First-principles data

Compound & Space group & System & Functional & Remark & Mean electronic relative permittivity & Long-wavelength refractive index (mean over directions) \\
\hline
MgTl2SiSe4 & I-42m & on the lattice of MgTl2SiTe4 & PBEsol & doubtful & 7.843 & 2.800 \\